Calculated properties

Compound; Symmetry; System; Theory; Remark; True tensile stress (at 15% tensile strain) [GPa]; True tensile stress (at 17.5% tensile strain) [GPa]; True tensile stress (at 20% tensile strain) [GPa]; True tensile stress (at 22.5% tensile strain) [GPa]
Si; Fd-3m; ordered alloy with oxygen at a site fraction x = 1/16 on the silicon sublattice, neutral Si15O cell of symmetry Imm2, in tension along [111], other stresses relaxed; DFT-r2SCAN; the cell distorts with no load, and only one orientation of that was followed; 16.8; 17.5; 17.3; 15.3